Simulation summary

Task: estimate the r²SCAN result for TaV$_4$B$_6$ in Cmmm.
Answer: electrons per atom (filled shells, Ta 5d) 4.0, band centre from the Fermi level (filled shells, Ta 5d) -4.92 eV, electrons per atom (filled shells, V 3d) 3.9, band centre from the Fermi level (filled shells, V 3d) -2.64 eV, electrons per atom (filled shells, B 2p) 2.6 and band centre from the Fermi level (filled shells, B 2p) -5.21 eV

Task: estimate the r²SCAN result for Co$_4$RhPt in Cmcm.
Answer: site moments (Rh) 0.87 μB and site moments (Pt) 0.41 μB

Q: What does r2SCAN+rVV10 give for BaDy2Te4 in Pnma?
A: The electrons per atom (filled shells, Ba 5p) is 6.0, the band centre from the valence band top (filled shells, Ba 5p) is -13.33 eV, the electrons per atom (filled shells, Dy 5d) is 1.9, the electrons per atom (filled shells, Te 5s) is 1.7, the band centre from the valence band top (filled shells, Te 5s) is -10.40 eV and the electrons per atom (filled shells, Te 5p) is 4.8.

Task: estimate the r²SCAN result for La$_2$CuSi in Amm2.
Answer: nearest neighbours (Cu–Si) 2.49 Å, nearest neighbours (La–Cu) 3.09 Å and nearest neighbours (La–Si) 3.15 Å

Q: What does r²SCAN give for La$_2$ZrAg in P4/mmm?
A: The formation energy is 0.00 eV per atom.

Task: estimate the HSE result for RbCd2Cl5 in Cmcm.
Answer: calculated band gap 4.21 eV

Q: What does r2SCAN+rVV10 give for La$_6$PtP$_2$Se$_3$ in C2/m?
A: The formation energy is -1.97 eV per atom.

Task: estimate the r²SCAN result for Hf$_2$ZrRu$_5$B$_2$ in P4/mbm.
Answer: electrons per atom (filled shells, B 2p) 2.4 and band centre from the Fermi level (filled shells, B 2p) -4.05 eV